DFT results

According to r2SCAN+U, CrH₂P₃O₁₀ in P2₁/c has a shortest H–O distance of 0.98 angstrom, a shortest P–O distance of 1.49 angstrom and a shortest Cr–O distance of 1.94 angstrom.
According to r2SCAN meta-GGA, Mg₄ZnSn in R-3m has a shortest Mg–Zn distance of 2.76 angstrom and a shortest Mg–Sn distance of 2.90 angstrom.
At the r2SCAN meta-GGA level, ZrTaCu₂Ge₄ in P4mm shows a shortest Cu–Ge distance of 2.45 angstrom, a shortest Ge–Ge distance of 2.63 angstrom, a shortest Ta–Ge distance of 2.74 angstrom and a shortest Zr–Ge distance of 2.77 angstrom.
According to r2SCAN meta-GGA, Sc₂MgAu₃ in P4/mmm has a shortest Sc–Au distance of 2.88 angstrom and a shortest Mg–Au distance of 2.90 angstrom.
At the r2SCAN meta-GGA level, Sr₃Au₂Sn₂ in C2/m shows a shortest Au–Sn distance of 2.82 angstrom and a shortest Sr–Au distance of 3.22 angstrom.
At the r2SCAN meta-GGA level, B2 TmTl shows a shortest Tm–Tl distance of 3.23 angstrom.
At the r2SCAN meta-GGA level, Ti₄CuGa₃ in P4/mmm shows a shortest Ti–Cu distance of 2.69 angstrom, a shortest Ga–Ga distance of 2.79 angstrom and a shortest Ti–Ga distance of 2.79 angstrom.
At the r2SCAN meta-GGA level, Ni7Ge3 in C2/m shows a shortest Ni–Ge distance of 2.37 angstrom.
At the r2SCAN meta-GGA level, Li₂PbIrCl₈ in P2/m shows a shortest Ir–Cl distance of 2.34 angstrom, a shortest Li–Cl distance of 2.52 angstrom and a shortest Pb–Cl distance of 2.68 angstrom.
According to r2SCAN meta-GGA, Sr₂Au₂Zn in Immm has a shortest Au–Zn distance of 2.70 angstrom and a shortest Sr–Au distance of 3.25 angstrom.
At the r2SCAN meta-GGA level, Ti₅MnCo₆ in Cmmm shows a shortest Ti–Co distance of 2.54 angstrom and a shortest Mn–Co distance of 2.59 angstrom.
According to r2SCAN+U, Sr₂NiRuO₆ in Fm-3m has a shortest Ru–O distance of 1.91 angstrom, a shortest Ni–O distance of 2.01 angstrom and a shortest Sr–O distance of 2.77 angstrom.
At the r2SCAN meta-GGA level, SrCaRu₂Si₄ in Pm shows a shortest Ru–Si distance of 2.35 angstrom, a shortest Ca–Si distance of 3.01 angstrom and a shortest Sr–Si distance of 3.10 angstrom.
According to r2SCAN meta-GGA, LaCo₆Ge₆ in P6/mmm has a shortest Ge–Ge distance of 2.37 angstrom, a shortest Co–Ge distance of 2.45 angstrom and a shortest La–Ge distance of 2.76 angstrom.
At the r2SCAN+rVV10 level, C₈H₈Cl₂N₄Pd in P-1 shows a shortest C–H distance of 1.08 angstrom, a shortest N–N distance of 1.32 angstrom, a shortest Pd–N distance of 2.01 angstrom and a shortest Pd–Cl distance of 2.31 angstrom.
At the r2SCAN+rVV10 level, Li3Pb2PaSe6 in C2/m shows a shortest Li–Se distance of 2.75 angstrom, a shortest Pa–Se distance of 2.77 angstrom and a shortest Pb–Se distance of 3.02 angstrom.
At the r2SCAN meta-GGA level, Ag5Zn4Ga in P4/mmm shows a shortest Ag–Zn distance of 2.71 angstrom and a shortest Ag–Ga distance of 2.81 angstrom.
According to r2SCAN meta-GGA, Y17Al12 in I-43m has a shortest Al–Al distance of 2.76 angstrom, a shortest Y–Al distance of 3.19 angstrom and a shortest Y–Y distance of 3.21 angstrom.
According to r2SCAN meta-GGA, Na₃NpZr₂N₆ in C2/m has a shortest Np–N distance of 2.11 angstrom, a shortest Zr–N distance of 2.23 angstrom and a shortest Na–N distance of 2.56 angstrom.
At the r2SCAN meta-GGA level, Yb₂Zr₄O₁₁ in Cm shows a shortest Zr–O distance of 2.09 angstrom and a shortest Yb–O distance of 2.18 angstrom.
According to r2SCAN meta-GGA, CaAu6Sb2 in C2/m has a shortest Au–Au distance of 2.68 angstrom, a shortest Au–Sb distance of 2.80 angstrom and a shortest Ca–Au distance of 2.88 angstrom.
According to r2SCAN+rVV10, LiTl2RhCl6 in P-3m1 has a shortest Rh–Cl distance of 2.35 angstrom, a shortest Li–Cl distance of 2.49 angstrom and a shortest Tl–Cl distance of 3.31 angstrom.
At the r2SCAN meta-GGA level, Sr₂MnRh₃Sb₄ in P-4m2 shows a shortest Rh–Sb distance of 2.62 angstrom, a shortest Mn–Sb distance of 2.72 angstrom and a shortest Sr–Sb distance of 3.48 angstrom.
At the r2SCAN+rVV10 level, ZrSnTe₃ in Pnma shows a shortest Zr–Te distance of 2.89 angstrom and a shortest Sn–Te distance of 2.92 angstrom.
At the r2SCAN+U level, BaGaUO₅ in C2/c shows a shortest Ga–O distance of 1.86 angstrom, a shortest U–O distance of 2.11 angstrom and a shortest Ba–O distance of 2.60 angstrom.
According to r2SCAN+rVV10, C₁₆H₁₃IOSe in P-1 has a shortest C–H distance of 1.08 angstrom, a shortest C–C distance of 1.34 angstrom, a shortest C–O distance of 1.37 angstrom, a shortest C–Se distance of 1.92 angstrom and a shortest C–I distance of 2.08 angstrom.
At the r2SCAN meta-GGA level, FePt6Sn in P4/mmm shows a shortest Fe–Pt distance of 2.74 angstrom, a shortest Pt–Pt distance of 2.74 angstrom and a shortest Pt–Sn distance of 2.79 angstrom.
At the r2SCAN+rVV10 level, Cs₂La₂PaS₆ in C2/m shows a shortest Pa–S distance of 2.74 angstrom, a shortest La–S distance of 2.89 angstrom and a shortest Cs–S distance of 3.52 angstrom.
According to r2SCAN+U, Ca₂DyUO₆ in R3 has a shortest U–O distance of 2.16 angstrom, a shortest Dy–O distance of 2.23 angstrom and a shortest Ca–O distance of 2.32 angstrom.
According to r2SCAN meta-GGA, Nb₆MnRu in I4/mmm has a shortest Nb–Mn distance of 2.77 angstrom, a shortest Nb–Ru distance of 2.77 angstrom and a shortest Nb–Nb distance of 2.79 angstrom.
According to r2SCAN+U, BaMg30CoO32 in P4/mmm has a shortest Co–O distance of 1.90 angstrom, a shortest Mg–O distance of 1.90 angstrom and a shortest Ba–O distance of 2.37 angstrom.
According to r2SCAN+rVV10, Na₂CeSc₂Se₆ in C2/m has a shortest Sc–Se distance of 2.72 angstrom, a shortest Ce–Se distance of 2.83 angstrom and a shortest Na–Se distance of 2.95 angstrom.